First-principles data

Within r²SCAN + spin-orbit coupling, YHfSbO$_{6}$ in #163 is found to have a valence spin splitting of 0.00 meV, a valence spin splitting coefficient α of 0.00 eV Å, a conduction spin splitting of 0.00 meV and a conduction spin splitting coefficient α of 0.00 eV Å.

Within r²SCAN + spin-orbit coupling, Y2CuInS4 in Cmcm is found to have a valence spin splitting of 0.00 meV, a valence spin splitting coefficient α of 0.00 eV Å, a conduction spin splitting of 0.00 meV and a conduction spin splitting coefficient α of 0.00 eV Å.

Within r²SCAN + spin-orbit coupling, SrMgO$_{2}$ in #62 is found to have a valence spin splitting of 0.00 meV, a valence spin splitting coefficient α of 0.00 eV Å, a conduction spin splitting of 0.00 meV and a conduction spin splitting coefficient α of 0.00 eV Å.

KTlCdF4 in I4mm was studied in r²SCAN + spin-orbit coupling, where its valence spin splitting equals 1 meV and its conduction spin splitting equals 45 meV.

Within r²SCAN + spin-orbit coupling, C17H10F5FeNO in P21 is found to have a valence spin splitting of 0.00 meV and a conduction spin splitting of 0.00 meV.

Within r²SCAN + spin-orbit coupling, Ba$_{2}$ZnF$_{6}$ in #64 is found to have a valence spin splitting of 0.00 meV, a valence spin splitting coefficient α of 0.00 eV Å, a conduction spin splitting of 0.00 meV and a conduction spin splitting coefficient α of 0.00 eV Å.

Ca$_{4}$MgSe$_{5}$ in #166 was studied in r²SCAN + spin-orbit coupling, where its valence spin splitting equals 0.00 meV, its valence spin splitting coefficient α equals 0.00 eV Å, its conduction spin splitting equals 0.00 meV and its conduction spin splitting coefficient α equals 0.00 eV Å.

C12H12N2O4 in Cc was studied in r²SCAN + spin-orbit coupling, where its valence spin splitting equals 0.00 meV and its conduction spin splitting equals 0.00 meV.

AcCl$_{3}$ in #176 was studied in r²SCAN + spin-orbit coupling, where its valence spin splitting equals 0.00 meV, its valence spin splitting coefficient α equals 0.00 eV Å, its conduction spin splitting equals 0.00 meV and its conduction spin splitting coefficient α equals 0.00 eV Å.

LiScP$_{2}$O$_{7}$ in #4 was studied in r²SCAN + spin-orbit coupling, where its valence spin splitting equals 7 meV and its conduction spin splitting equals 0.00 meV.

Within r²SCAN + spin-orbit coupling, Cu₂TeSeS₂ in Cmc2₁ is found to have a valence spin splitting of 0.00 meV, a valence spin splitting coefficient α of 0.08 eV Å and a conduction spin splitting of 67 meV.

Within r²SCAN + spin-orbit coupling, CaLu$_{2}$S$_{4}$ in #62 is found to have a valence spin splitting of 0.00 meV, a valence spin splitting coefficient α of 0.00 eV Å, a conduction spin splitting of 0.00 meV and a conduction spin splitting coefficient α of 0.00 eV Å.

Within r²SCAN + spin-orbit coupling, CdSbP in #5 is found to have a valence spin splitting of 4 meV, a valence spin splitting coefficient α of 0.20 eV Å, a conduction spin splitting of 0.00 meV and a conduction spin splitting coefficient α of 0.28 eV Å.

C10H2I2O2S2 in P21/c was studied in r²SCAN + spin-orbit coupling, where its valence spin splitting equals 0.00 meV, its valence spin splitting coefficient α equals 0.00 eV Å, its conduction spin splitting equals 0.00 meV and its conduction spin splitting coefficient α equals 0.00 eV Å.

LiAs in P21/c was studied in r²SCAN + spin-orbit coupling, where its valence spin splitting equals 0.00 meV, its valence spin splitting coefficient α equals 0.00 eV Å, its conduction spin splitting equals 0.00 meV and its conduction spin splitting coefficient α equals 0.00 eV Å.

Within r²SCAN + spin-orbit coupling, NaInF3 in C2/m is found to have a valence spin splitting of 0.00 meV, a valence spin splitting coefficient α of 0.00 eV Å, a conduction spin splitting of 0.00 meV and a conduction spin splitting coefficient α of 0.00 eV Å.

HgCd$_{4}$Se$_{5}$ in #160 was studied in r²SCAN + spin-orbit coupling, where its valence spin splitting equals 0.00 meV, its conduction spin splitting equals 0.00 meV and its conduction spin splitting coefficient α equals 0.05 eV Å.

Within r²SCAN + spin-orbit coupling, Rb$_{2}$CeBr$_{4}$F$_{2}$ in #12 is found to have a valence spin splitting of 0.00 meV, a valence spin splitting coefficient α of 0.00 eV Å, a conduction spin splitting of 0.00 meV and a conduction spin splitting coefficient α of 0.00 eV Å.

C$_{13}$H$_{13}$ClN$_{4}$O in #2 was studied in r²SCAN + spin-orbit coupling, where its valence spin splitting equals 0.00 meV, its valence spin splitting coefficient α equals 0.00 eV Å, its conduction spin splitting equals 0.00 meV and its conduction spin splitting coefficient α equals 0.00 eV Å.

Within r²SCAN + spin-orbit coupling, NaLi2Bi3S6 in C2/m is found to have a valence spin splitting of 0.00 meV, a valence spin splitting coefficient α of 0.00 eV Å, a conduction spin splitting of 0.00 meV and a conduction spin splitting coefficient α of 0.00 eV Å.

AgSbCl$_{6}$ in #12 was studied in r²SCAN + spin-orbit coupling, where its valence spin splitting equals 0.00 meV, its valence spin splitting coefficient α equals 0.00 eV Å, its conduction spin splitting equals 0.00 meV and its conduction spin splitting coefficient α equals 0.00 eV Å.

Within r²SCAN + spin-orbit coupling, C₁₂H₁₀AgN₃O₅ in C2 is found to have a valence spin splitting of 0.00 meV, a valence spin splitting coefficient α of 0.06 eV Å and a conduction spin splitting of 0.00 meV.

Rb$_{2}$Ti(BO$_{3}$)$_{2}$ in #166 was studied in r²SCAN + spin-orbit coupling, where its valence spin splitting equals 0.00 meV, its valence spin splitting coefficient α equals 0.00 eV Å, its conduction spin splitting equals 0.00 meV and its conduction spin splitting coefficient α equals 0.00 eV Å.

Within r²SCAN + spin-orbit coupling, USe₂O₇ in P1̄ is found to have a valence spin splitting of 0.00 meV, a valence spin splitting coefficient α of 0.00 eV Å, a conduction spin splitting of 0.00 meV and a conduction spin splitting coefficient α of 0.00 eV Å.

Within r²SCAN + spin-orbit coupling, CdAl$_{2}$GeO$_{6}$ in #15 is found to have a valence spin splitting of 0.00 meV, a valence spin splitting coefficient α of 0.00 eV Å, a conduction spin splitting of 0.00 meV and a conduction spin splitting coefficient α of 0.00 eV Å.

AlTaO$_{4}$ in #65 was studied in r²SCAN + spin-orbit coupling, where its valence spin splitting equals 0.00 meV, its valence spin splitting coefficient α equals 0.00 eV Å, its conduction spin splitting equals 0.00 meV and its conduction spin splitting coefficient α equals 0.00 eV Å.

Within r²SCAN + spin-orbit coupling, Li5PSe4F2 in Amm2 is found to have a valence spin splitting of 7 meV, a valence spin splitting coefficient α of 0.14 eV Å, a conduction spin splitting of 0.00 meV and a conduction spin splitting coefficient α of 0.13 eV Å.

Within r²SCAN + spin-orbit coupling, Cs$_{2}$Ag$_{2}$CdCl$_{6}$ in #166 is found to have a valence spin splitting of 0.00 meV, a valence spin splitting coefficient α of 0.00 eV Å, a conduction spin splitting of 0.00 meV and a conduction spin splitting coefficient α of 0.00 eV Å.

Within r²SCAN + spin-orbit coupling, KAsClF$_{3}$ in #2 is found to have a valence spin splitting of 0.00 meV, a valence spin splitting coefficient α of 0.00 eV Å, a conduction spin splitting of 0.00 meV and a conduction spin splitting coefficient α of 0.00 eV Å.

LiPbP in #166 was studied in r²SCAN + spin-orbit coupling, where its valence spin splitting equals 0.00 meV, its valence spin splitting coefficient α equals 0.00 eV Å, its conduction spin splitting equals 0.00 meV and its conduction spin splitting coefficient α equals 0.00 eV Å.

Mg$_{2}$(SO$_{3}$)(SO$_{4}$) in #2 was studied in r²SCAN + spin-orbit coupling, where its valence spin splitting equals 0.00 meV, its valence spin splitting coefficient α equals 0.00 eV Å, its conduction spin splitting equals 0.00 meV and its conduction spin splitting coefficient α equals 0.00 eV Å.

Within r²SCAN + spin-orbit coupling, Cs3KCl4 in Cmmm is found to have a valence spin splitting of 0.00 meV, a valence spin splitting coefficient α of 0.00 eV Å, a conduction spin splitting of 0.00 meV and a conduction spin splitting coefficient α of 0.00 eV Å.